Simulation summary

At the rSCAN level, Li2TiN2 in P-3m1, no. 164 shows a theoretical smallest direct gap of 1.752 eV.
At the DFT (r2SCAN) level, AuAsO2 in P2_1/m, no. 11 (remark: doubtful: it relaxed to a cell whose proportions differ from the given one's by over 8%) shows a static dielectric constant of 13.
At the MACE-MPA-0+D3(BJ) (machine-learned potential) level, CN in Pnnm, no. 58 (-1% strain applied along the [010] axis) shows an energy relative to the unstrained cell of 0.689 meV/atom and a uniaxial stress, positive in tension of -3.643 GPa.
According to DFT (r2SCAN), MoWGe2Si2 in C2/m has a mean distance from the Mo site to its 10 nearest neighbours of 2.649 Å.
According to DFT-PBEsol, Mg2PdAg in P4/mmm, no. 123 (remark: doubtful) has a density of states within about 0.2 eV of the Fermi level of 0.342 states/eV per atom and a mean Fermi velocity of 8.846 10⁵ m/s.
At the rSCAN level, rock-salt CsF in Fm-3m, no. 225 shows a hole mass (harmonic mean over directions) of 1.951 m_e.
At the PET-OMat-S (machine-learned potential) level, SnSi4GeC4 in Cm, no. 8 (remark: without LO-TO splitting) shows a highest zone-center phonon of 814 cm⁻¹.
According to DFT-PBEsol, Zr2TaSi6 in C222, no. 21 has a lowest optical phonon at the zone centre (negative if imaginary) of 107.0 cm⁻¹, an electron-phonon coupling constant λ of 0.280 and an electrons' mean free path at 300 K of 13.00 nm.
According to MACE-MPA-0 (machine-learned potential), VPdGa in P-62m, no. 189 has an elastic constant C44 of 34.54 GPa, a Poisson's ratio (Hill average) of 0.326, a longitudinal speed of sound in a polycrystal of 4.632 km/s, a transverse speed of sound in a polycrystal of 2.352 km/s and an elastic Debye temperature of 322.5 K.
At the optB88-vdW level, Ir5Cd in P4/mmm, no. 123 shows a volume of 15 Å³ per atom.
According to DFT (r2SCAN), ReTiB2 in Amm2, no. 38 has a lowest optical phonon at the zone centre (negative if imaginary) of 205.7 cm⁻¹.
At the DFT-PBEsol level, ZrTiSi2 in Amm2 shows a volume of 16 Å³ per atom.
According to B3PW91, MgHg3S2Te2 in R3m, no. 160 has a theoretical band gap of 0.2 eV.
According to hybrid DFT (HSE06), Ca2BiSb2 in Immm (-1.2% biaxial strain in the (100) plane) (remark: without LO-TO splitting) has a highest zone-center phonon of 189 cm⁻¹.
At the DFT-PBEsol level, In2AlP2As in I-4m2, no. 119 (+1.6% biaxial strain in (001), no Poisson relaxation) shows a theoretical band gap of 0.7 eV.
At the hybrid DFT (HSE06) level, Cs3TeO4F in P-43m, no. 215 shows a lowest optical phonon at the zone centre (negative if imaginary) of 38.21 cm⁻¹.
At the rev-vdW-DF2 level, SrSiSn3 in Fmm2, no. 42 shows a volume of 29 Å³ per atom.
According to r2SCAN+D3(BJ), Ti3TeSe5 in P31m has a lattice constant a of 6.186 Å, a lattice constant c of 6.211 Å, a density of 5.374 g/cm³ and a mean distance to the nearest neighbour of 2.556 Å.
According to PET-MAD-S 1.6 (machine-learned potential), Pt2CuAl in P4mm, no. 99 has a volume of 14 Å³ per atom.
At the optB86b-vdW+U level, CuAlTe2 in I-42d (-1.6% biaxial strain in the (001) plane) shows a volume of 27 Å³ per atom.
According to rVV10, LaZrBi in P4/nmm, no. 129 has a formation energy of -0.6 eV per atom.
According to MACE-MPA-0 (machine-learned potential), IrCuAl6 in P4/mmm, no. 123 has a shear modulus (Hill average) of 35.43 GPa, a Young's modulus (Hill average) of 97.28 GPa, an elastic constant C11 of 171.0 GPa, an elastic constant C12 of 109.5 GPa, an elastic constant C13 of 100.3 GPa and an elastic constant C33 of 186.9 GPa.
According to DFT-PBEsol, Pt8Ni2ZnHg in I4/mmm, no. 139 has a volume of 14 Å³ per atom.
According to HISS, Ti6AgGa in P-6m2, no. 187 has a theoretical band gap of 0.0 eV.